DFT results

1. amorphous form of InGaZnO₄, O atom (neighbours Ga at 1.85 Å (which has 4 O), Ga at 1.89 Å (4 O), Zn at 1.93 Å (4 O); 3.27 Å from the defect) at an O vacancy (charge +2; the missing O was bonded to 2 In and 1 Zn; nearest metals In at 2.2 Å, Ga at 2.4 Å, Zn at 2.7 Å, Ga at 3.0 Å and In at 3.0 Å): HSE06 ΔSCF on r²SCAN geometries (remark: not checked against measurements; a learned potential made the glass; without the cell's charged background, about 0.2 eV higher per unit of positive charge) O 1s XPS binding energy shift vs. the mean over O atoms in the defect-free film 0.14 eV
2. step in which adsorbed AlCl₃ and adsorbed CoCl₂ react to give adsorbed AlCl₄ and adsorbed CoCl on Al/Co-terminated CoAl(110): rev-vdW-DF2 (remark: this method missed its lab check; only an estimate, as no saddle converged) activation barrier from reactants adsorbed at infinite separation 1.10 eV
3. regular arsenic-arsenic bond near the interface of Al₂O₃ with the arsenic-terminated (001) face of In₀.₅Ga₀.₅As, 1.2 Å into the In0.5Ga0.5As from interface 1, the upper As-terminated (001) face of In0.5Ga0.5As against Al2O3, total charge 0, reaction: among the atoms of As-As + H2O, a step that breaks As-Al and O-H and forms As-H: r²SCAN+rVV10 (remark: one path at one site in one model; a more direct path may be much lower; not checked against measurements) E_TS − E(site⁰) − E(H₂O, gas) 0.04 eV
4. AlN [P6₃mc], decohesion at a (101̄0) layer of beryllium atoms substituting for aluminum, WZ phase, Be coverage of the plane 1.62 nm⁻² = 1 per 4 primitive surface cells, cell charge q = 0, interlayer distance at the cut 1.79 Å, both surfaces Al–N terminated: r²SCAN maximum local magnetic moment at a rigid opening of 0.25 Å 0.54 μB, maximum local magnetic moment at a rigid opening of 0.45 Å 0.55 μB, maximum local magnetic moment at a rigid opening of 0.65 Å 0.55 μB, maximum local magnetic moment at a rigid opening of 0.9 Å 0.55 μB, maximum local magnetic moment at a rigid opening of 1.4 Å 0.55 μB, maximum local magnetic moment at a rigid opening of 2.2 Å 0.55 μB